Computed values

| Formula | Space group | Method | Formation energy [eV/atom] |
|---|---|---|---|
| Ni8CrRh15O32 | Cm | r2SCAN+U | -1.07 |
| Hf2Ge | Pnma | r²SCAN | -0.59 |
| ordered CuAlSe1.5S0.5 | C2 | r²SCAN | -0.80 |
| CeScSi-type TbTiGe | - | r²SCAN | -0.81 |